Calculated properties

compound & symmetry & system & method & remark & electronic density of states near the Fermi level (within about 0.4 eV) [states/eV per atom] \\
\hline
Cs$_{3}$Cu$_{8}$Se$_{6}$ & C2/m, #12 & (001) biaxial strain, ε = +1% & vdW-DF-cx & doubtful & 0.240 \\